rearranged, otherwise bare β-Ga₂O₃(010) slab with H adatoms at an areal density of 2.9 nm⁻², lateral cell area of 1.37 nm²; r2SCAN+rVV10 (remark: a rebuilt layer, which a real surface needn't reach; from a provisional projection); arithmetic mean of the H-Ga ICOHP over added H atoms bonded to 1 Ga: -6.34 eV; mean BO(H–Ga) by ICOBI, added H bonded to 1 Ga: 0.88